DFT results

Task: estimate the r²SCAN on HSE06 geometries result for an iron interstitial defect (Fe(i)) in m-hafnium oxide (charge -1, spin 1/2, about C1 symmetry, nucleus: O with 1 Fe at 2.02 Å and 3 Hf at 2.11 to 2.15 Å, 2.02 Å from the atom with the most spin).
Answer: quadrupole coupling eQVzz/h of ¹⁷O -1.63 MHz and net spin on the atom (in its Voronoi cell) 0.010 electrons

Task: estimate the r²SCAN on HSE06 geometries result for a lead-on-silicon substitution (Pb(Si)) in alpha-quartz silica (charge +1, spin 1/2, about C1 symmetry, nucleus: O with 2 Si at 1.59 to 1.64 Å, 2.49 Å from the atom with the most spin) (remark: HSE06, which gave the structure, may spread the hole too far).
Answer: quadrupole coupling eQVzz/h of ¹⁷O -4.50 MHz and net spin on the atom (in its Voronoi cell) 0.101 electrons

Q: What does r²SCAN on HSE06 geometries give for a hafnium-on-aluminum substitution (Hf(Al)) in alpha-alumina (R-3c, #167) (charge 0, spin 1/2, about C3 symmetry, nucleus: O with 3 Al at 1.83 to 1.96 Å and 1 Hf at 2.03 Å, 2.03 Å from the atom with the most spin, mean of 3 alike)?
A: The quadrupole coupling eQVzz/h of ¹⁷O is 2.56 MHz and the net spin on the atom (in its Voronoi cell) is 0.044 electrons.

Q: What does r²SCAN on HSE06 geometries give for a vacancy–oxygen defect pair (Vac(Si)–O(i)) in 4H-silicon carbide (P6_3mc, #186) (4H polytype, charge +1, spin 1/2, on the hexagonal site of Si, about Cs symmetry, nucleus: O with 3 C at 1.65 to 1.66 Å, part of the defect, 2.6 Å from the atom with the most spin) (remark: a lower, rearranged state exists)?
A: The quadrupole coupling eQVzz/h of ¹⁷O is 14.6 MHz and the net spin on the atom (in its Voronoi cell) is 0.043 electrons.

Task: estimate the r²SCAN on HSE06 geometries result for a vacancy of Hf next to a vacancy of O in HfZrO4 (Pc) (polar orthorhombic phase, Hf and Zr in alternate (001) planes, charge -3, spin 1/2, on the O site with 2 Hf and 1 Zr at a mean 2.11 Å, about C1 symmetry, nucleus: O with 1 Hf at 1.94 Å and 1 Zr at 1.99 Å, 3.07 Å from the atom with the most spin).
Answer: quadrupole coupling eQVzz/h of ¹⁷O -0.87 MHz and net spin on the atom (in its Voronoi cell) 0.035 electrons

Task: estimate the PBEsol on HSE06 geometries result for a cobalt-on-indium substitution (Co(In)) in bixbyite indium oxide (Ia-3, #206) (charge 0, spin 2, on the In site with 6 O at a mean 2.18 Å, about S6 symmetry, nucleus: O with 1 Co at 2.06 Å and 3 In at 2.16 to 2.23 Å, 2.06 Å from the atom with the most spin, mean of 6 alike) (remark: the sign means little, as η is near 1).
Answer: quadrupole coupling eQVzz/h of ¹⁷O 1.39 MHz

Q: What does r²SCAN on HSE06 geometries give for a nitrogen interstitial defect (N(i)) in zinc oxide (charge +1, spin 1, about Cs symmetry, nucleus: O with 1 N at 1.25 Å and 2 Zn at 2.11 to 2.13 Å, 1.25 Å from the atom with the most spin)?
A: The quadrupole coupling eQVzz/h of ¹⁷O is -7.00 MHz and the net spin on the atom (in its Voronoi cell) is 0.558 electrons.

Q: What does r²SCAN on HSE06 geometries give for a vacancy of O next to a vacancy of O in α-quartz GeO2 (P3121) (charge +1, spin 1/2, about C1 symmetry, nucleus: O with 2 Ge at 1.73 to 1.76 Å, 3.47 Å from the atom with the most spin) (remark: this charge is never the stable one)?
A: The quadrupole coupling eQVzz/h of ¹⁷O is -7.05 MHz and the net spin on the atom (in its Voronoi cell) is 0.048 electrons.

Q: What does r²SCAN on HSE06 geometries give for C on O's site in monoclinic ZrO2 (P21/c) (charge +1, spin 1/2, on the O site with 3 Zr at a mean 2.09 Å, about C1 symmetry, nucleus: O with 4 Zr at 2.12 to 2.30 Å, 2.6 Å from the atom with the most spin) (remark: this charge is never the stable one; the sign means little, as η is near 1)?
A: The quadrupole coupling eQVzz/h of ¹⁷O is 1.01 MHz.

Q: What does r²SCAN on HSE06 geometries give for Ga on Ti's site in rutile TiO2 (P42/mnm) (charge 0, spin 1/2, about C1 symmetry, nucleus: O with 3 Ti at 1.92 to 2.04 Å, 2.74 Å from the atom with the most spin, mean of 2 alike)?
A: The quadrupole coupling eQVzz/h of ¹⁷O is 1.41 MHz and the net spin on the atom (in its Voronoi cell) is 0.028 electrons.

Q: What does r²SCAN on HSE06 geometries give for a nitrogen–nitrogen defect pair (N(O)–N(O)) in β-gallium oxide (charge -1, spin 1/2, on the O site with 3 Ga at a mean 1.87 Å and the O site with 3 Ga at a mean 1.87 Å, about C2h symmetry, nucleus: O with 3 Ga at 1.82 to 1.94 Å, 3.07 Å from the atom with the most spin, mean of 4 alike) (remark: this charge is never the stable one)?
A: The quadrupole coupling eQVzz/h of ¹⁷O is 6.45 MHz and the net spin on the atom (in its Voronoi cell) is -0.001 electrons.

Q: What does PBEsol on HSE06 geometries give for an oxygen vacancy defect (Vac(O)) in hafnon (hafnium silicate) (charge -1, spin 1/2, about Cs symmetry, nucleus: O with 1 Si at 1.69 Å and 2 Hf at 2.09 to 2.23 Å, 3.94 Å from the atom with the most spin, mean of 2 alike) (remark: this charge is never the stable one; the sign means little, as η is near 1)?
A: The quadrupole coupling eQVzz/h of ¹⁷O is 2.54 MHz.

Q: What does r²SCAN on HSE06 geometries give for Ga on Zn's site next to N on O's site in InGaZnO4 (P2/m) (Ga and Zn ordered in rows, charge +1, spin 1/2, on the O site with 2 Ga and 2 Zn at a mean 2.03 Å, about Cs symmetry, nucleus: O with 2 Ga at 1.91 Å and 1 Zn at 2.02 Å, 2.88 Å from the atom with the most spin)?
A: The quadrupole coupling eQVzz/h of ¹⁷O is 4.18 MHz and the net spin on the atom (in its Voronoi cell) is 0.021 electrons.

Task: estimate the DFT-HSE06 result for an oxygen interstitial defect (O(i)) in gallium nitride (charge -1, spin 1/2, about Cs symmetry, nucleus: O with 3 Ga at 1.80 to 2.11 Å, part of the defect, 2.1 Å from the atom with the most spin) (remark: this charge is never the stable one; the sign means little, as η is near 1).
Answer: quadrupole coupling eQVzz/h of ¹⁷O 2.62 MHz and field-gradient asymmetry η 0.90